Simulation summary

| crystal | case | theory | remark | Gibbs free energy of association of the separated reactants into the reactant complex at 25 °C [kJ/mol] | ΔG(INT) vs. separated reactants (adduct, 25 °C) [kJ/mol] | G(TS2) − ΣG(isolated reactants) for Si–F bond breaking with 2 H transfers at 25 °C [kJ/mol] | Gibbs free energy of the product complex relative to the separated reactants at 25 °C [kJ/mol] |
|---|---|---|---|---|---|---|---|
| aqueous-phase acidic Si–F hydrolysis with H₃O⁺ in a SiH(SiH₃)₂–F cluster representing silicon after halogen etching | 3 added explicit waters, c(etchant) = 1 mol/L, along the associative path | PBE0-D3(BJ)/SMD//B3LYP-D4 | this method missed its lab check; probably too high, as the hydronium must stay beside the bond | 31.3 | 62.8 | 87.0 | 55.7 |